Relaxed structures from a DFT study of V on Si's site at the Si core of the basal 90° Shockley partial in SiC (P63mc)

They can include metastable forms and reference structures, such as a clean host or a free molecule. Learned potentials proposed many of the starting structures, and made any amorphous part.

The defect in the dipole's cell (C448Si447V, charge +2, net moment 1 μB), relaxed in r2SCAN:
896
Lattice="19.5304 -20.1947 -1.4829 17.7455 20.1947 1.5496 0 0 12.3107" pbc="T T T"
C 7.007 -2.978 -0.084
Si 5.329 -2.253 -0.101
C 19.093 -17.969 -0.023
Si 20.899 -17.345 -0.027
C 20.98 -15.452 -0.005
C 15.684 -15.417 0
Si 17.465 -14.794 0.001
Si 22.775 -14.829 -0.001
C 17.498 -12.905 0.018
C 22.813 -12.924 0.023
Si 15.738 -12.267 0.02
Si 21.041 -12.287 0.022
Si 26.388 -12.322 0.045
C 10.429 -10.413 0.026
C 15.736 -10.392 0.036
C 21.051 -10.392 0.039
C 26.397 -10.402 0.049
Si 13.964 -9.772 0.036
Si 19.272 -9.758 0.041
Si 24.617 -9.757 0.046
C 8.647 -7.95 0.005
Si 10.419 -7.352 0.038
C 31.8 -5.31 0.035
Si 6.932 -4.851 -0.032
Si 28.167 -4.611 0.037
C 33.702 -2.799 0.008
C 28.144 -2.626 0.012
Si 31.928 -2.156 0.001
C 13.941 -7.896 0.052
C 19.25 -7.862 0.057
C 24.612 -7.837 0.058
C 29.97 -7.832 0.051
Si 15.696 -7.254 0.059
Si 21.021 -7.233 0.06
Si 26.394 -7.196 0.06
C 10.411 -5.505 0.061
C 15.646 -5.372 0.081
C 20.971 -5.338 0.078
C 26.375 -5.268 0.069
Si 12.138 -4.815 0.083
Si 17.393 -4.725 0.083
Si 22.738 -4.698 0.082
C 12.083 -2.931 0.129
C 17.281 -2.833 0.104
C 22.631 -2.798 0.106
Si 15.483 -2.217 0.117
Si 20.796 -2.188 0.104
Si 26.207 -2.137 0.08
C 15.261 -0.332 0.144
C 20.592 -0.302 0.122
C 25.736 -0.267 0.101
Si 18.774 0.325 0.117
Si 23.989 0.386 0.138
Si 10.319 -2.406 0.155
Si 13.43 0.279 0.193
C 9.896 -0.573 0.452
C 8.307 -0.558 1.101
C 4.43 -2.875 1.45
Si 7.888 -2.39 1.442
C 2.922 -0.318 1.419
Si 4.755 0.292 1.369
C 4.934 2.182 1.433
Si 6.777 2.765 1.439
Si 18.247 -17.327 1.52
C 23.654 -15.473 1.533
C 18.325 -15.439 1.536
Si 14.839 -14.764 1.544
Si 20.112 -14.81 1.538
Si 7.765 -7.347 1.538
C 7.777 -5.493 1.521
C 30.96 -2.74 1.549
Si 2.707 -2.214 1.455
Si 34.654 -2.185 1.538
Si 29.148 -2.115 1.546
C 34.851 -0.289 1.509
C 29.319 -0.193 1.461
Si 36.673 0.336 1.513
V 26.87 0.394 1.516
Si 31.399 0.445 1.51
C 31.564 2.301 1.533
Si 33.365 2.899 1.536
Si 28.172 3.02 1.529
C 6.818 4.674 1.494
Si 10.429 10.428 1.542
C 15.797 12.311 1.533
C 21.098 12.284 1.534
Si 17.582 12.932 1.53
Si 22.87 12.889 1.535
Si 12.237 12.97 1.531
C 17.638 14.827 1.511
C 22.905 14.764 1.512
Si 14.088 15.487 1.511
Si 19.431 15.452 1.504
C 19.544 17.351 1.475
Si 17.801 17.996 1.48
C 14.856 -12.888 1.557
C 20.15 -12.912 1.558
C 25.486 -12.949 1.576
Si 13.093 -12.261 1.559
Si 18.385 -12.278 1.56
Si 23.711 -12.3 1.567
C 13.088 -10.4 1.571
C 18.388 -10.391 1.576
C 23.724 -10.393 1.582
Si 11.313 -9.8 1.567
Si 16.614 -9.759 1.578
Si 21.942 -9.757 1.581
Si 27.29 -9.759 1.592
C 11.302 -7.941 1.577
C 16.589 -7.872 1.595
C 21.928 -7.851 1.597
C 27.293 -7.828 1.596
Si 13.053 -7.292 1.592
Si 18.352 -7.241 1.599
Si 23.706 -7.217 1.6
Si 29.077 -7.191 1.588
C 13.019 -5.421 1.617
C 18.297 -5.353 1.618
C 23.669 -5.311 1.616
C 29.086 -5.251 1.578
Si 9.54 -4.915 1.601
Si 14.752 -4.749 1.625
Si 20.054 -4.715 1.621
Si 25.447 -4.66 1.622
Si 30.91 -4.668 1.571
C 19.94 -2.82 1.639
Si 18.128 -2.201 1.644
Si 23.499 -2.163 1.649
C 10.511 2.084 1.647
C 15.944 2.202 1.643
C 21.264 2.23 1.629
C 26.464 2.345 1.583
Si 12.306 2.768 1.644
Si 17.705 2.838 1.63
Si 22.993 2.886 1.623
C 12.239 4.671 1.601
C 17.619 4.726 1.603
C 22.929 4.761 1.598
C 28.188 4.863 1.556
Si 8.626 5.282 1.56
Si 14.022 5.33 1.598
Si 19.381 5.367 1.597
Si 24.671 5.427 1.589
Si 29.953 5.463 1.552
C 8.635 7.215 1.554
C 13.993 7.238 1.576
C 19.342 7.258 1.577
C 24.649 7.294 1.574
C 29.956 7.325 1.567
Si 12.204 7.859 1.568
Si 17.559 7.88 1.574
Si 22.871 7.895 1.574
Si 28.181 7.929 1.568
C 12.206 9.775 1.55
C 17.55 9.772 1.556
C 22.858 9.765 1.56
Si 15.776 10.407 1.551
Si 21.089 10.398 1.554
Si 26.397 10.385 1.565
C 9.555 -3.086 1.666
C 14.653 -2.857 1.654
C 25.375 -2.742 1.652
Si 12.867 -2.258 1.677
C 17.93 -0.316 1.658
C 23.261 -0.279 1.694
Si 16.11 0.31 1.674
Si 21.432 0.342 1.666
C 12.58 -0.376 1.759
Si 10.705 0.186 1.89
Si 7.49 0.206 2.748
C 5.614 -0.36 2.88
Si 6.932 -4.851 3.045
C 7.007 -2.978 2.994
Si 5.329 -2.253 2.976
C 32.207 -0.258 3.022
Si 2.067 0.321 2.966
Si 34.035 0.357 3.047
C 7.683 2.104 2.968
C 2.234 2.212 2.989
Si 4.054 2.825 2.98
Si 5.929 5.328 3.035
C 20.285 14.808 3.047
Si 22.067 15.423 3.042
Si 16.773 15.466 3.046
C 16.878 17.367 3.023
C 19.097 -17.969 3.055
Si 20.901 -17.345 3.05
C 20.981 -15.451 3.072
C 15.69 -15.419 3.078
Si 17.468 -14.794 3.079
Si 22.776 -14.829 3.077
C 17.499 -12.904 3.096
C 22.813 -12.923 3.101
Si 15.739 -12.267 3.099
Si 21.042 -12.286 3.1
Si 26.388 -12.322 3.122
C 10.429 -10.411 3.103
C 15.736 -10.392 3.113
C 21.052 -10.391 3.117
C 26.398 -10.402 3.127
Si 13.964 -9.771 3.113
Si 19.273 -9.758 3.119
Si 24.618 -9.756 3.124
C 8.647 -7.949 3.082
C 13.941 -7.896 3.129
C 19.251 -7.862 3.135
C 24.614 -7.836 3.136
C 29.971 -7.832 3.13
Si 10.419 -7.352 3.115
Si 15.696 -7.254 3.137
Si 21.022 -7.232 3.138
Si 26.397 -7.195 3.138
C 10.411 -5.505 3.139
C 26.386 -5.269 3.149
C 31.805 -5.315 3.108
Si 28.185 -4.621 3.127
C 33.718 -2.807 3.083
C 28.192 -2.661 3.112
Si 31.953 -2.158 3.078
Si 28.998 0.592 3.073
C 34.197 2.244 3.068
C 28.998 2.402 3.091
Si 9.545 2.69 3.138
Si 25.6 2.937 3.145
Si 30.782 2.974 3.091
C 9.528 4.624 3.117
C 14.939 4.709 3.143
C 20.282 4.738 3.139
C 25.566 4.808 3.12
C 30.809 4.827 3.093
Si 11.321 5.293 3.13
Si 16.711 5.354 3.137
Si 22.033 5.384 3.134
Si 27.306 5.472 3.099
C 11.311 7.217 3.109
C 16.673 7.252 3.116
C 21.999 7.267 3.115
C 27.299 7.327 3.104
Si 9.53 7.858 3.093
Si 14.885 7.871 3.111
Si 20.22 7.885 3.113
Si 25.522 7.916 3.109
C 9.536 9.783 3.082
C 14.881 9.772 3.092
C 20.208 9.768 3.096
C 25.512 9.773 3.104
Si 13.104 10.412 3.087
Si 18.438 10.404 3.091
Si 23.737 10.388 3.096
C 13.123 12.329 3.071
C 18.455 12.3 3.071
C 23.738 12.26 3.079
Si 14.917 12.944 3.068
Si 20.233 12.919 3.069
C 14.967 14.846 3.05
C 15.645 -5.372 3.159
C 20.972 -5.338 3.155
Si 12.138 -4.815 3.16
Si 17.392 -4.726 3.161
Si 22.739 -4.697 3.159
C 12.083 -2.932 3.207
C 17.281 -2.834 3.181
C 22.633 -2.8 3.179
Si 10.318 -2.406 3.233
Si 15.482 -2.217 3.195
Si 20.799 -2.191 3.178
Si 26.307 -2.104 3.187
C 15.261 -0.333 3.222
C 20.598 -0.306 3.194
Si 18.779 0.324 3.192
Si 24.149 0.404 3.194
C 13.249 2.171 3.195
C 18.616 2.215 3.17
C 23.894 2.265 3.16
Si 15.022 2.818 3.177
Si 20.364 2.854 3.163
C 26.173 -0.198 3.309
Si 13.429 0.279 3.271
C 9.896 -0.573 3.529
C 8.306 -0.558 4.179
Si 4.754 0.292 4.447
C 4.43 -2.875 4.527
Si 7.887 -2.391 4.519
Si 2.707 -2.214 4.533
C 2.92 -0.318 4.497
C 29.672 -0.222 4.52
C 4.934 2.182 4.511
Si 6.777 2.765 4.517
C 17.992 19.892 4.532
Si 18.249 -17.328 4.599
C 23.654 -15.473 4.611
C 18.328 -15.439 4.614
Si 14.839 -14.764 4.62
Si 20.112 -14.81 4.615
C 14.858 -12.887 4.635
C 20.15 -12.912 4.635
Si 13.095 -12.26 4.637
Si 18.385 -12.278 4.638
Si 23.712 -12.299 4.645
C 13.088 -10.399 4.649
Si 11.313 -9.799 4.645
Si 7.765 -7.347 4.615
C 7.777 -5.493 4.599
C 31.003 -2.77 4.631
Si 34.663 -2.188 4.618
Si 29.221 -2.096 4.621
C 34.866 -0.29 4.589
Si 36.679 0.335 4.592
Si 31.458 0.395 4.584
C 31.591 2.28 4.61
Si 33.372 2.894 4.615
C 6.818 4.674 4.572
C 28.183 4.88 4.635
Si 8.626 5.282 4.638
Si 29.951 5.469 4.638
C 8.635 7.215 4.632
C 24.649 7.296 4.648
C 29.956 7.329 4.646
Si 12.205 7.859 4.645
Si 22.871 7.895 4.65
Si 28.181 7.932 4.645
C 12.206 9.775 4.628
C 17.55 9.772 4.633
C 22.858 9.765 4.637
Si 10.429 10.428 4.621
Si 15.776 10.406 4.628
Si 21.088 10.398 4.631
Si 26.396 10.385 4.642
C 15.797 12.311 4.609
C 21.098 12.284 4.612
Si 17.582 12.931 4.607
Si 22.87 12.889 4.612
Si 12.239 12.967 4.607
C 17.638 14.826 4.587
C 22.905 14.765 4.59
Si 14.094 15.482 4.588
Si 19.431 15.452 4.581
C 19.544 17.35 4.551
Si 17.802 17.995 4.556
C 25.487 -12.949 4.654
C 18.388 -10.391 4.654
C 23.724 -10.392 4.659
Si 16.614 -9.759 4.656
Si 21.942 -9.756 4.659
Si 27.29 -9.758 4.67
C 11.301 -7.941 4.655
C 16.589 -7.872 4.673
C 21.929 -7.85 4.674
C 27.295 -7.827 4.675
Si 13.053 -7.292 4.67
Si 18.352 -7.241 4.677
Si 23.707 -7.215 4.677
Si 29.08 -7.191 4.671
C 13.019 -5.421 4.695
C 18.297 -5.353 4.695
C 23.671 -5.31 4.691
C 29.096 -5.254 4.664
Si 9.54 -4.915 4.679
Si 14.752 -4.749 4.702
Si 20.055 -4.715 4.697
Si 25.45 -4.654 4.691
Si 30.927 -4.677 4.653
C 9.555 -3.086 4.743
C 14.652 -2.857 4.732
C 19.941 -2.821 4.714
C 25.376 -2.738 4.71
Si 18.128 -2.202 4.719
Si 23.512 -2.161 4.71
C 17.932 -0.316 4.731
C 23.312 -0.275 4.726
Si 16.111 0.31 4.75
Si 21.458 0.343 4.715
C 10.511 2.084 4.725
C 15.945 2.202 4.719
C 21.268 2.229 4.7
C 26.443 2.387 4.714
Si 12.306 2.768 4.721
Si 17.706 2.838 4.705
Si 23 2.879 4.701
Si 28.162 3.048 4.655
C 12.239 4.671 4.678
C 17.619 4.726 4.68
C 22.932 4.758 4.672
Si 14.022 5.33 4.676
Si 19.381 5.367 4.674
Si 24.671 5.427 4.659
C 13.993 7.238 4.653
C 19.342 7.258 4.654
Si 17.559 7.88 4.651
Si 12.867 -2.258 4.755
C 12.579 -0.377 4.837
Si 10.705 0.186 4.968
Si 26.687 0.554 4.976
Si 7.489 0.206 5.826
C 5.613 -0.36 5.957
Si 2.066 0.321 6.046
Si 28.85 0.564 5.989
C 7.683 2.104 6.046
C 19.097 -17.969 6.136
Si 20.9 -17.345 6.129
Si 6.932 -4.85 6.123
C 7.007 -2.978 6.071
Si 5.328 -2.253 6.054
C 32.253 -0.269 6.114
Si 34.047 0.353 6.134
C 2.235 2.212 6.067
C 34.206 2.241 6.148
Si 4.053 2.825 6.059
Si 5.929 5.328 6.112
C 13.124 12.328 6.149
C 18.455 12.301 6.149
Si 14.918 12.941 6.146
Si 20.232 12.919 6.147
C 14.969 14.842 6.128
C 20.284 14.809 6.125
Si 22.067 15.423 6.12
Si 16.775 15.464 6.123
C 16.885 17.364 6.1
C 20.981 -15.452 6.151
C 15.69 -15.42 6.154
Si 17.466 -14.796 6.156
Si 22.776 -14.829 6.154
C 17.499 -12.905 6.173
C 22.813 -12.923 6.178
Si 15.739 -12.268 6.176
Si 21.042 -12.287 6.178
Si 26.388 -12.321 6.2
C 10.428 -10.41 6.181
C 15.736 -10.392 6.191
C 21.051 -10.391 6.194
C 26.398 -10.402 6.205
Si 13.964 -9.771 6.191
Si 19.273 -9.758 6.196
Si 24.618 -9.755 6.202
C 8.646 -7.949 6.16
C 13.941 -7.896 6.207
C 19.251 -7.861 6.213
C 24.615 -7.834 6.214
C 29.973 -7.834 6.209
Si 10.419 -7.352 6.193
Si 15.696 -7.254 6.214
Si 21.022 -7.232 6.216
Si 26.397 -7.19 6.215
C 10.411 -5.505 6.217
C 15.645 -5.372 6.236
C 20.972 -5.337 6.231
C 26.384 -5.261 6.224
C 31.811 -5.323 6.192
Si 12.138 -4.815 6.238
Si 17.392 -4.726 6.238
Si 22.74 -4.695 6.232
Si 28.179 -4.596 6.197
C 22.636 -2.795 6.246
C 33.733 -2.815 6.164
C 28.174 -2.608 6.173
Si 20.802 -2.188 6.249
Si 31.973 -2.162 6.161
C 18.616 2.215 6.245
C 23.875 2.259 6.247
C 29.025 2.409 6.153
Si 9.545 2.69 6.216
Si 20.364 2.852 6.238
Si 25.567 2.984 6.237
Si 30.78 2.962 6.156
C 9.528 4.624 6.195
C 14.939 4.709 6.22
C 20.283 4.736 6.215
C 25.55 4.837 6.206
C 30.818 4.827 6.167
Si 11.321 5.293 6.208
Si 16.711 5.353 6.214
Si 22.034 5.384 6.209
Si 27.299 5.483 6.179
C 11.311 7.217 6.186
C 16.673 7.252 6.193
C 22 7.267 6.192
C 27.296 7.335 6.183
Si 9.53 7.858 6.171
Si 14.885 7.871 6.189
Si 20.221 7.885 6.19
Si 25.519 7.918 6.186
C 9.536 9.783 6.16
C 14.882 9.772 6.17
C 20.208 9.768 6.173
C 25.51 9.775 6.181
Si 13.104 10.412 6.164
Si 18.437 10.404 6.168
Si 23.736 10.389 6.174
C 23.737 12.261 6.156
C 12.083 -2.932 6.284
C 17.281 -2.834 6.257
Si 10.318 -2.406 6.311
Si 15.482 -2.217 6.271
Si 26.232 -2.085 6.267
C 15.26 -0.333 6.297
C 20.612 -0.303 6.255
Si 13.43 0.279 6.347
Si 18.784 0.325 6.26
Si 24.067 0.372 6.312
C 13.249 2.171 6.272
Si 15.022 2.818 6.253
C 25.853 -0.229 6.42
C 9.896 -0.573 6.607
C 8.307 -0.558 7.256
C 29.637 -0.204 7.526
Si 4.754 0.292 7.526
C 4.43 -2.875 7.606
Si 7.887 -2.39 7.597
Si 2.706 -2.214 7.612
C 2.919 -0.318 7.577
Si 31.417 0.39 7.628
C 4.933 2.182 7.589
Si 6.776 2.765 7.595
C 6.818 4.674 7.65
C 19.545 17.35 7.63
Si 17.803 17.995 7.636
C 17.991 19.892 7.615
Si 18.244 -17.329 7.676
C 23.654 -15.473 7.689
C 18.325 -15.44 7.692
Si 14.836 -14.767 7.694
Si 20.111 -14.811 7.693
C 14.857 -12.889 7.711
C 20.15 -12.913 7.713
C 25.486 -12.949 7.732
Si 13.094 -12.261 7.712
Si 18.384 -12.279 7.715
Si 23.711 -12.299 7.722
C 13.088 -10.4 7.727
C 18.388 -10.392 7.731
C 23.724 -10.392 7.736
Si 11.313 -9.799 7.723
Si 16.614 -9.759 7.733
Si 21.941 -9.757 7.737
Si 27.29 -9.758 7.747
C 11.302 -7.941 7.733
Si 7.765 -7.347 7.693
Si 13.053 -7.292 7.748
Si 29.078 -7.186 7.745
C 7.777 -5.493 7.676
C 29.091 -5.245 7.735
Si 30.922 -4.671 7.727
C 30.994 -2.765 7.703
Si 34.663 -2.188 7.699
Si 29.21 -2.066 7.679
C 34.863 -0.291 7.682
Si 36.676 0.335 7.678
C 31.591 2.277 7.68
Si 33.367 2.89 7.687
Si 28.167 3.042 7.695
C 28.181 4.88 7.706
Si 8.626 5.282 7.715
Si 24.662 5.44 7.741
Si 29.951 5.466 7.707
C 8.635 7.215 7.709
C 13.993 7.238 7.731
C 19.342 7.258 7.731
C 24.645 7.304 7.73
C 29.955 7.328 7.721
Si 12.205 7.859 7.723
Si 17.559 7.88 7.729
Si 22.868 7.899 7.729
Si 28.181 7.933 7.723
C 12.207 9.775 7.706
C 17.55 9.772 7.711
C 22.856 9.768 7.715
Si 10.43 10.427 7.699
Si 15.776 10.406 7.706
Si 21.087 10.399 7.709
Si 26.396 10.385 7.72
C 15.797 12.31 7.688
C 21.097 12.285 7.69
Si 17.582 12.931 7.685
Si 22.869 12.889 7.69
Si 12.241 12.965 7.688
C 17.638 14.826 7.666
C 22.905 14.765 7.668
Si 14.099 15.478 7.667
Si 19.431 15.452 7.659
C 16.589 -7.871 7.75
C 21.927 -7.852 7.752
C 27.294 -7.826 7.751
Si 18.352 -7.241 7.754
Si 23.704 -7.217 7.754
C 13.019 -5.421 7.773
C 18.297 -5.353 7.772
C 23.664 -5.314 7.768
Si 9.54 -4.915 7.757
Si 14.752 -4.749 7.78
Si 20.054 -4.714 7.773
Si 25.441 -4.66 7.769
C 9.555 -3.086 7.821
C 14.654 -2.857 7.809
C 19.941 -2.819 7.787
C 25.352 -2.757 7.793
Si 12.868 -2.258 7.832
Si 18.128 -2.2 7.794
Si 23.487 -2.164 7.795
C 17.933 -0.315 7.803
C 23.228 -0.282 7.831
Si 16.112 0.31 7.824
Si 21.421 0.341 7.808
C 10.511 2.084 7.802
C 15.944 2.202 7.796
C 21.255 2.229 7.783
C 26.434 2.399 7.77
Si 12.306 2.768 7.799
Si 17.705 2.838 7.782
Si 22.985 2.882 7.777
C 12.239 4.671 7.756
C 17.619 4.726 7.756
C 22.925 4.762 7.753
Si 14.022 5.33 7.754
Si 19.381 5.366 7.75
C 12.58 -0.376 7.914
Si 10.706 0.186 8.046
Si 26.625 0.555 7.974
Si 7.49 0.206 8.904
C 5.614 -0.36 9.035
Si 28.803 0.564 8.972
C 7.007 -2.978 9.149
Si 5.329 -2.253 9.132
Si 2.065 0.321 9.127
C 7.683 2.104 9.124
C 2.233 2.212 9.146
Si 4.053 2.824 9.137
C 19.091 -17.969 9.214
Si 20.897 -17.345 9.207
C 20.979 -15.452 9.228
C 15.685 -15.421 9.231
Si 17.464 -14.796 9.232
Si 22.775 -14.829 9.232
C 8.647 -7.949 9.238
Si 6.932 -4.851 9.201
C 33.717 -2.808 9.242
C 28.158 -2.615 9.24
Si 31.951 -2.157 9.234
C 32.192 -0.262 9.197
Si 34.015 0.355 9.215
C 34.197 2.241 9.226
C 29.01 2.399 9.209
Si 30.77 2.958 9.214
C 30.812 4.823 9.239
Si 5.929 5.328 9.19
Si 9.53 7.858 9.249
C 9.536 9.783 9.238
C 14.882 9.772 9.248
Si 13.105 10.411 9.243
Si 18.437 10.404 9.247
C 13.124 12.327 9.23
C 18.454 12.301 9.228
C 23.737 12.261 9.234
Si 14.918 12.941 9.226
Si 20.232 12.92 9.225
C 14.97 14.841 9.21
C 20.284 14.809 9.203
Si 22.066 15.423 9.198
Si 16.775 15.464 9.203
C 16.885 17.364 9.182
C 17.498 -12.905 9.251
C 22.812 -12.924 9.256
Si 15.739 -12.268 9.252
Si 21.041 -12.287 9.255
Si 26.388 -12.321 9.278
C 10.428 -10.412 9.259
C 15.736 -10.392 9.268
C 21.051 -10.392 9.272
C 26.397 -10.402 9.282
Si 13.964 -9.772 9.269
Si 19.272 -9.759 9.274
Si 24.617 -9.756 9.279
C 13.941 -7.896 9.285
C 19.25 -7.862 9.29
C 24.613 -7.836 9.291
C 29.971 -7.831 9.285
Si 10.419 -7.352 9.271
Si 15.697 -7.254 9.292
Si 21.02 -7.233 9.293
Si 26.396 -7.194 9.291
C 10.411 -5.505 9.294
C 15.646 -5.372 9.314
C 20.968 -5.339 9.309
C 26.38 -5.269 9.3
C 31.805 -5.317 9.27
Si 12.138 -4.815 9.316
Si 17.393 -4.725 9.316
Si 22.734 -4.7 9.311
Si 28.172 -4.597 9.268
C 17.283 -2.832 9.335
C 22.62 -2.802 9.329
Si 15.484 -2.217 9.349
Si 20.79 -2.188 9.33
Si 26.222 -2.103 9.328
C 20.575 -0.304 9.34
Si 18.769 0.324 9.342
C 13.25 2.171 9.35
C 18.609 2.216 9.325
C 23.871 2.262 9.323
Si 9.545 2.69 9.293
Si 15.023 2.818 9.331
Si 20.355 2.855 9.317
Si 25.566 2.985 9.293
C 9.528 4.624 9.272
C 14.939 4.709 9.298
C 20.279 4.738 9.294
C 25.549 4.836 9.282
Si 11.321 5.293 9.286
Si 16.712 5.353 9.292
Si 22.029 5.387 9.287
Si 27.301 5.479 9.251
C 11.311 7.218 9.264
C 16.674 7.252 9.271
C 21.998 7.269 9.27
C 27.296 7.332 9.261
Si 14.886 7.871 9.267
Si 20.219 7.886 9.268
Si 25.519 7.92 9.266
C 20.207 9.768 9.251
C 25.511 9.776 9.26
Si 23.736 10.39 9.252
C 12.083 -2.931 9.362
Si 10.319 -2.406 9.388
C 15.264 -0.332 9.375
C 25.843 -0.236 9.449
Si 13.431 0.279 9.425
Si 24.024 0.375 9.383
C 9.896 -0.573 9.685
C 8.307 -0.558 10.334
C 29.479 -0.186 10.613
Si 4.755 0.292 10.603
C 4.43 -2.875 10.683
Si 7.888 -2.39 10.674
Si 2.707 -2.214 10.689
C 2.922 -0.318 10.654
Si 31.35 0.412 10.702
C 4.934 2.182 10.666
Si 6.777 2.765 10.672
C 6.818 4.674 10.727
C 17.638 14.826 10.745
C 22.905 14.765 10.745
Si 14.092 15.483 10.745
Si 19.431 15.452 10.738
C 19.544 17.351 10.709
Si 17.801 17.995 10.715
C 17.988 19.892 10.698
Si 18.24 -17.329 10.754
C 23.654 -15.473 10.767
C 18.322 -15.44 10.77
Si 14.838 -14.762 10.771
Si 20.11 -14.811 10.771
C 14.858 -12.887 10.789
C 20.149 -12.913 10.791
C 25.486 -12.949 10.809
Si 13.093 -12.262 10.79
Si 18.384 -12.279 10.792
Si 23.711 -12.3 10.8
C 13.088 -10.401 10.804
C 18.388 -10.392 10.809
C 23.723 -10.393 10.814
Si 11.313 -9.8 10.801
Si 16.614 -9.76 10.811
Si 21.94 -9.758 10.814
Si 27.29 -9.758 10.825
C 11.302 -7.941 10.81
C 16.588 -7.872 10.828
C 21.925 -7.853 10.829
C 27.293 -7.827 10.829
Si 7.765 -7.347 10.771
Si 13.053 -7.292 10.825
Si 18.352 -7.241 10.832
Si 23.702 -7.22 10.832
Si 29.076 -7.187 10.821
C 7.777 -5.493 10.754
C 23.66 -5.318 10.847
C 29.084 -5.245 10.811
Si 9.54 -4.915 10.834
Si 25.436 -4.673 10.843
Si 30.911 -4.666 10.802
C 30.965 -2.75 10.78
Si 34.651 -2.186 10.776
Si 29.167 -2.076 10.756
C 34.838 -0.288 10.76
Si 36.666 0.336 10.756
C 31.574 2.284 10.754
C 26.44 2.379 10.832
Si 33.358 2.891 10.76
Si 28.177 3.033 10.756
C 12.239 4.671 10.834
C 17.619 4.726 10.836
C 22.924 4.764 10.83
C 28.18 4.869 10.782
Si 8.626 5.282 10.793
Si 14.022 5.33 10.831
Si 19.38 5.367 10.83
Si 24.663 5.436 10.819
Si 29.951 5.464 10.78
C 8.635 7.215 10.787
C 13.993 7.238 10.809
C 19.342 7.258 10.81
C 24.646 7.301 10.809
C 29.954 7.325 10.798
Si 12.205 7.86 10.801
Si 17.559 7.88 10.807
Si 22.869 7.898 10.807
Si 28.181 7.93 10.801
C 12.206 9.776 10.784
C 17.55 9.772 10.789
C 22.857 9.767 10.793
Si 10.429 10.429 10.776
Si 15.776 10.406 10.784
Si 21.088 10.399 10.787
Si 26.396 10.385 10.798
C 15.797 12.311 10.768
C 21.098 12.284 10.767
Si 17.582 12.932 10.764
Si 22.87 12.889 10.768
Si 12.239 12.968 10.766
C 13.019 -5.421 10.85
C 18.297 -5.353 10.851
Si 14.752 -4.749 10.857
Si 20.054 -4.714 10.853
C 9.555 -3.086 10.899
C 14.654 -2.857 10.887
C 19.941 -2.819 10.872
C 25.339 -2.769 10.857
Si 12.868 -2.258 10.91
Si 18.128 -2.2 10.876
Si 23.473 -2.164 10.87
C 17.93 -0.314 10.889
C 23.196 -0.281 10.902
Si 16.11 0.31 10.906
Si 21.401 0.34 10.882
C 10.512 2.084 10.88
C 15.943 2.202 10.875
C 21.251 2.23 10.859
Si 12.306 2.768 10.877
Si 17.703 2.838 10.862
Si 22.981 2.887 10.852
C 12.581 -0.376 10.992
Si 26.493 0.556 10.999
Si 10.706 0.186 11.123
Si 7.49 0.206 11.981
C 5.615 -0.36 12.112
Si 28.796 0.605 12.144
Si 2.066 0.321 12.201
C 7.684 2.104 12.201
C 2.234 2.212 12.223
Si 4.053 2.824 12.214
C 32.125 -0.254 12.275
Si 34 0.362 12.292
C 34.184 2.244 12.304
C 29.024 2.418 12.288
Si 30.777 2.975 12.29
C 9.528 4.624 12.35
C 30.815 4.831 12.319
Si 5.929 5.328 12.268
Si 27.306 5.469 12.332
C 11.311 7.217 12.342
C 16.673 7.252 12.349
C 21.999 7.268 12.349
C 27.299 7.324 12.339
Si 9.53 7.858 12.326
Si 14.885 7.871 12.345
Si 20.22 7.886 12.346
Si 25.521 7.916 12.345
C 9.536 9.783 12.315
C 14.881 9.772 12.326
C 20.208 9.768 12.329
C 25.512 9.773 12.338
Si 13.104 10.413 12.321
Si 18.437 10.404 12.324
Si 23.737 10.388 12.33
C 13.123 12.329 12.307
C 18.455 12.301 12.305
C 23.738 12.26 12.312
Si 14.917 12.944 12.303
Si 20.233 12.919 12.303
C 14.966 14.845 12.287
C 20.285 14.808 12.281
Si 22.067 15.423 12.276
Si 16.772 15.466 12.28
C 16.877 17.368 12.259
C 13.249 2.171 12.428
C 18.613 2.216 12.405
C 23.871 2.267 12.393
Si 9.545 2.69 12.371
Si 15.022 2.818 12.41
Si 20.359 2.854 12.397
Si 25.576 2.968 12.382
C 14.939 4.709 12.376
C 20.281 4.738 12.373
C 25.555 4.822 12.357
Si 11.321 5.293 12.363
Si 16.711 5.353 12.37
Si 22.031 5.386 12.367
C 17.991 19.892 13.769
